DFT results

Task: estimate the DD-RSH-CAM result for an Ir dopant on a Ti site in tetragonal BaTiO$_3$ (remark: the perfect host is probably unstable at 0 K).
Answer: nearest-neighbour Ir–O distance, charge state 0 1.99 angstrom, off-centre displacement of the Ir atom at charge 0 0.15 angstrom, nearest-neighbour Ir–O distance, charge state -1 2.07 angstrom and off-centre displacement of the Ir atom at charge -1 0.15 angstrom